Simulation summary

| Compound | Symmetry | Theory | Result |
|---|---|---|---|
| monoclinic Co2 K3 O4 | C2/c, no. 15 | r2SCAN+U | electron density-of-states effective mass 3.7 m₀; N$_{C}$ (300 K) 1.8e+20 per cm³; ΔE to next CB (same spin) 0.17 eV; absolute energy difference between the majority- and minority-spin conduction band edges 0.06 eV; m$_{h}$* 4.8 m₀; hole density-of-states effective mass 4.9 m₀ |
| tetragonal Mg6 Ni1 Rh2 | P4$_{2}$/mnm, no. 136 | r2SCAN | minimum Mg–Ni interatomic distance 2.57 angstrom; minimum Mg–Rh interatomic distance 2.72 angstrom |
| tetragonal Ag1 As3 La2 Pd4 | P$\bar{4}$m2, no. 115 | r2SCAN | number of electrons in occupied 5d states per La atom 2.0; occupied La 5d band center relative to the Fermi level -2.65 eV; number of electrons in occupied 4f states per La atom 0.2; occupied La 4f band center relative to the Fermi level -2.00 eV; number of electrons in occupied 4d states per Pd atom 9.3; occupied Pd 4d band center relative to the Fermi level -3.31 eV |
| orthorhombic Pd4 Pt1 Sc1 | Cmmm, no. 65 | r2SCAN | plasma frequency 4.25 eV; root-mean-square Fermi velocity 3.30 ×10⁵ m/s; figure of merit ρ$_{0λ}$ 11.7 ×10⁻¹⁶ Ω m²; lowest plasma frequency ω$_{p}$ 4.16 eV; max. plasma freq. 4.31 eV; product of bulk resistivity and mean free path (ρ$_{0λ}$) along the optimal axis 11.1 ×10⁻¹⁶ Ω m² |